Simulation summary

Calculations on a (110) slab of ZnCuAgPt in #25 (8.9 Å thick) with r²SCAN yield a density of states within about 0.2 eV of the Fermi level of 0.336 states/eV per atom. With PET-MAD-S 1.6 (machine-learned potential), we obtain for Ir<sub>2</sub>Se<sub>3</sub> in #60 a formation energy of -0.32 eV/atom. Calculations on a (110) slab of Heusler SnCo<sub>2</sub>V (6.3 Å thick) with PET-OMat-S (machine-learned potential) yield a surface energy of 1.50 J/m2. Calculations on CuAu-ordered GaAs<sub>0.5</sub>P<sub>0.5</sub> with GW (G0W0@PBE) yield a calculated band gap of 1.53 eV. Experiment gives GaAs0.5P0.5 (alloy, F-43m) a band gap of 2.05 eV. Calculations on Sn2GeSi3N8 in Pm with GGA-PBEsol yield an energy of mixing from Sn3Si3N8 and Ge3Si3N8 in the Pm structure of 16.93 meV/atom. With optB88-vdW, we obtain for Ti<sub>3</sub>TaSi<sub>4</sub> in #47 a density of states within about 0.4 eV of the Fermi level of 0.584 states/eV per atom. Calculations on HfGeO4 in I-4m2 with GGA-PBE yield a lattice constant a of 3.849 Å, a lattice constant c of 10.21 Å, a density of 6.923 g/cm³, a mean distance to the nearest neighbour of 1.948 Å and a shortest distance between two atoms of 1.909 Å. Calculations on a (010) slab of ordered In<sub>0.5</sub>Ga<sub>0.5</sub>N in #8 (10.1 Å thick) with LDA yield an electron affinity of 5.03 eV. With LDA, we obtain for a neutral Hf-on-Ti antisite (next to 2 N and 4 O) in Hf3Ti3N4O6 in Amm2 (48-atom cell, from the pure elements) a formation energy of -0.89 eV. Calculations on a 2D sheet of MoPBr in #186 (layer count 1) with r²SCAN+D3(BJ)-ATM yield a cleavage energy of 0.68 J/m2. Calculations on NaC in #71 with GGA-PBEsol yield a static dielectric constant of 5.8. With GGA-PBEsol, we obtain for a (001) slab of rocksalt TiN in #225 (4.2 Å thick) a density of states within about 0.2 eV of the Fermi level of 0.552 states/eV per atom.